| Crystal | Space group | System | Functional | Remark | Result |
|---|---|---|---|---|---|
| m-hafnium dioxide | - | Tc atom occupying a Hf lattice site, charge 0, spin 3/2, about C1 symmetry, nucleus: O with 1 Tc at 1.97 Å and 2 Hf at 2.08 to 2.09 Å, 1.97 Å from the atom with the most spin | r2SCAN on HSE06 geometries | - | quadrupolar coupling constant χ of oxygen-17 -3.03 MHz; net spin within the atom's Voronoi cell 0.080 electrons |
| alpha-quartz silicon dioxide | P3₂21, trigonal | Sn atom occupying a Si lattice site adjacent to interstitial Cu, charge 0, spin 1/2, about C1 symmetry, nucleus: O with 1 Si at 1.61 Å, 1 Cu at 2.05 Å and 1 Sn at 2.11 Å, 2.11 Å from the atom with the most spin | DD-PBE0 on HSE06 geometries | this charge is never the stable one | isotropic ¹⁷O HFCC -144 MHz; electron–nuclear dipolar coupling constant T for ¹⁷O (A∥ = A_iso + 2T) -25.2 MHz; quadrupolar coupling constant χ of oxygen-17 -2.97 MHz; net spin within the atom's Voronoi cell 0.156 electrons |
| θ-aluminium oxide | C2/m, monoclinic | Mg atom occupying an Al lattice site adjacent to a missing Al atom, charge -1, spin 3/2, on the Al site with 4 O at a mean 1.77 Å and the Al site with 6 O at a mean 1.93 Å, about Cs symmetry, nucleus: Al with 6 O at 1.82 to 1.95 Å, 4.78 Å from the atom with the most spin, mean of 2 alike | PBEsol on HSE06 geometries | the ground state is unsure | ²⁷Al quadrupolar coupling constant 4.61 MHz; net spin within the atom's Voronoi cell -0.003 electrons |